Computed values

Q: What does DD-r2SCANH give for a neutral rhenium vacancy in ReRb2FCl5 (I4mm, tetragonal) (calculated in a cell of 36 atoms) (remark: doubtful)?
A: The calculated largest eigenvalue gap in the neighborhood of the Fermi level is 1.158 eV, the calculated E_LUMO − E_HOMO is 1.158 eV, the total magnetization of the cell is 5 Bohr magnetons and the maximum spin magnetic moment on a single atom is 1.169 Bohr magnetons.